At the PBE level, As2KRh5Zr (P4/mmm) shows a density of 7.70 g cm⁻³, a decomposition energy ΔE_d (compound minus competing phases) of 108 meV atom⁻¹, a crystal binding energy relative to isolated atoms of 5.17 eV per atom and a D(E_F) of 0.74 per eV per atom. According to r²SCAN, LaPd (Cmcm) has a density of 7.92 g cm⁻³, a decomposition energy ΔE_d (compound minus competing phases) of 19 meV atom⁻¹, a crystal binding energy relative to isolated atoms of 4.84 eV per atom and a D(E_F) of 0.78 per eV per atom. At the r2SCAN+rVV10 level, BeF6Hg2 (I-42m) shows a density of 7.32 g cm⁻³ and a crystal binding energy relative to isolated atoms of 3.35 eV per atom. At the r²SCAN level, WO(PO4) (P4/n) shows a density of 6.13 g cm⁻³, a decomposition energy ΔE_d (compound minus competing phases) of 56 meV atom⁻¹ and a crystal binding energy relative to isolated atoms of 5.90 eV per atom.